DFT results

With DFT-PBE, we obtain for orthorhombic LiO4ScSi [Cmcm] a ΔHf of -2.9 eV atom⁻¹.
Calculations on tetragonal I2La [I4/mmm] with r2SCAN+rVV10 yield a ΔHf of -1.6 eV atom⁻¹.